DFT (r2SCAN) run on VCo3Ni12 (P4/mmm) finished: heat of formation = -0.03 eV/atom
r2SCAN+U run on AgMn2SnCl8 (P2/m) finished: heat of formation = -1.23 eV/atom
DFT (r2SCAN) run on Y5Pd2As (I4/mcm) finished: heat of formation = -0.85 eV/atom
r2SCAN+U run on Sr16Ti8O31 (P-1) finished: heat of formation = -3.32 eV/atom
DFT (r2SCAN) run on Ta4RhC2 (Cmcm) finished: heat of formation = -0.62 eV/atom
DFT (r2SCAN) run on NaCu3F7 (C2/c) finished: heat of formation = -2.05 eV/atom
r2SCAN+U+rVV10 run on BiCrCl6 (C2) finished: heat of formation = -1.26 eV/atom
r2SCAN+rVV10 run on Co5PdTe12 (C2/m) finished: heat of formation = -0.19 eV/atom
DFT (r2SCAN) run on Co7Si (Fm-3m) finished: heat of formation = -0.07 eV/atom
r2SCAN+rVV10 run on Li3TaSeS3 (R3m) finished: heat of formation = -1.25 eV/atom
r2SCAN+U run on ZnCo2SbO6 (P1) finished: heat of formation = -1.44 eV/atom
DFT (r2SCAN) run on Y2MgPt4Al3 (P-4m2) finished: heat of formation = -1.13 eV/atom
r2SCAN+rVV10 run on Bi (Pnma) finished: heat of formation = 0.05 eV/atom
r2SCAN+rVV10 run on BaAg2GeTeSe3 (P1) finished: heat of formation = -0.77 eV/atom
DFT (r2SCAN) run on Fe3PtP8 (P2/m) finished: heat of formation = -0.43 eV/atom
r2SCAN+rVV10 run on TbHICl (R3m) finished: heat of formation = -1.76 eV/atom
r2SCAN+rVV10 run on RbPuCl6 (P-31c) finished: heat of formation = -1.93 eV/atom
DFT (r2SCAN) run on Ti3VSn2N2 (P3m1) finished: heat of formation = -1.04 eV/atom
r2SCAN+rVV10 run on NaCaInBr6 (P-31c) finished: heat of formation = -1.60 eV/atom
DFT (r2SCAN) run on Sc7Zr3 (C2/m) finished: heat of formation = 0.07 eV/atom
r2SCAN+rVV10 run on C19H6F6O6 (P21) finished: heat of formation = -0.64 eV/atom
DFT (r2SCAN) run on VCr8 (I4/mmm) finished: heat of formation = 0.01 eV/atom
DFT (r2SCAN) run on MgAl2 (I4_1/amd) finished: heat of formation = 0.02 eV/atom
r2SCAN+U run on Mn3Sn2V(PO4)6 (R3) finished: heat of formation = -2.28 eV/atom
r2SCAN+rVV10 run on PbEuTe2 (P4/mmm) finished: heat of formation = -1.23 eV/atom
DFT (r2SCAN) run on La3PtSi3 (Imm2) finished: heat of formation = -0.97 eV/atom
DFT (r2SCAN) run on CuSn (Pnma) finished: heat of formation = 0.11 eV/atom
r2SCAN+rVV10 run on NH2TeF5 (P2_1) finished: heat of formation = -1.54 eV/atom
DFT (r2SCAN) run on Cs3NaNp2O9 (P-3m1) finished: heat of formation = -2.43 eV/atom
DFT (r2SCAN) run on BaOsH9 (P6_3/mmc) finished: heat of formation = -0.20 eV/atom
DFT (r2SCAN) run on LaAlV2O8 (P-3m1) finished: heat of formation = -3.03 eV/atom
DFT (r2SCAN) run on Hf4CP2N (P-3m1) finished: heat of formation = -1.41 eV/atom